First-principles data

PBEsol+DMFT run on Fe6MnGe (space group P-6m2), aluminum-on-iron substitution (site 2 of 2), 1 out of 18 finished: largest persistent d-electron local moment in the paramagnet = 0.925 μ_B, largest instantaneous d-shell magnetic moment = 2.323 μ_B
DFT-r2SCAN run on VScO3 (11-20) surface (space group R-3), 7.7-Å-thick slab finished: WF = 3.69 eV
DFT-HSE06 run on Zr4AuIn3 (space group P4/mmm), (110) surface, 6.6 Å film finished: WF = 3.90 eV
DFT-HSE06 run on Ti2HfNb2C5 (space group R3m) finished: electronic DOS in a window of about ±0.4 eV centered on the Fermi energy = 0.203 states/eV per atom
DFT-PBEsol run on Sc2SbSe (space group Pnma) finished: electronic DOS in a window of about ±0.4 eV centered on the Fermi energy = 0.502 states/eV per atom
HSEsol run on IrBa (11-20) surface (space group R-3m), 6.5-Å-thick slab finished: electronic DOS in a window of about ±0.2 eV centered on the Fermi energy = 0.375 states/eV per atom, spin polarisation near the Fermi level = 49.06 %, highest spin moment of any atom = 0.304 μ_B
PBEsol+DMFT run on Mn3GeC (space group R-3m), Al substituting for Ge, 1 in 7 finished: largest persistent d-electron local moment in the paramagnet = 2.707 μ_B, largest instantaneous d-shell magnetic moment = 3.107 μ_B
WC run on Hf2TiTaN (space group P4/mmm), neutral Ta vacancy, 40-atom cell, from the pure elements (remark: doubtful: it includes the strain energy of another functional's geometry) finished: formation enthalpy = 1.94 eV